Simulation summary

Task: estimate the RPBE//rev-vdW-DF2 result for the surface reaction CH3C(CH)OH_ads → CH3C(C)OH_ads + H_ads on single-crystal Ir(100) (remark: not checked against measurements).
Answer: reaction energy relative to isolated adsorbed species, without coadsorbate interactions -0.70 eV